DFT results

MnP2O7 (space group P-1, #2) by r2SCAN+U => per-atom electron population of the occupied Mn(3d) states 4.7, centre of gravity of the occupied Mn 3d states with respect to the top of the valence band -4.24 eV, per-atom electron population of the occupied P(3p) states 1.1, centre of gravity of the occupied P 3p states with respect to the top of the valence band -5.43 eV, per-atom electron population of the occupied O(2p) states 5.0, centre of gravity of the occupied O 2p states with respect to the top of the valence band -3.07 eV
Ca3Ag2In7 (space group R-3m, #166) by DFT-r2SCAN => per-atom electron population of the occupied Ag(4d) states 9.8, centroid of the occupied Ag 4d PDOS (E_F = 0) -5.30 eV, per-atom electron population of the occupied In(5s) states 1.2, centroid of the occupied In 5s PDOS (E_F = 0) -5.67 eV, per-atom electron population of the occupied In(5p) states 2.5, centroid of the occupied In 5p PDOS (E_F = 0) -2.94 eV